r2SCAN molecular dynamics predicts that the recoil ejection of TiO2 from the surface of initially bare TiN(100) slab with O in place of N at 5.6 per nm² (17.42 eV recoil along the outward surface normal applied to TiO2 as a unit, bridging ligands included, 3 Ti-N and 8 O-Ti surface bonds, Ti 0.27 Å beneath the topmost atom, 0.71 nm² supercell, T = 0 K, single MD trajectory) has a normal kinetic energy of TiO2 at 8.35 fs of 15.69 eV, a normal kinetic energy of TiO2 at 17.23 fs of 13.24 eV, a normal kinetic energy of TiO2 at 26.5 fs of 10.26 eV, a normal kinetic energy of TiO2 at 36.37 fs of 7.54 eV, a normal kinetic energy of TiO2 at 50.58 fs of 5.55 eV and a normal kinetic energy of TiO2 at 63.08 fs of 4.68 eV.

rev-vdW-DF2 gives the reaction HCOOH* → COOH* + H* on Ru(10-15) precovered with 2.2 tmm per nm² (1.35 nm² cell, tmm: trimethylenemethane) (remark: this method missed its lab check on clean surfaces' barriers; the layer rearranges into a lower form than its reference; the layer has a lower arrangement that the search missed; the barrier may be too high, as the path starts above the reactants' lowest state; counts from the reactant's rearranged layer; the top may be too high, as its layer is in a higher form than the reactant's; the search may have missed a lower arrangement of the layer) an Ea of the reverse step, with the products adsorbed apart as the reference of 1.06 eV.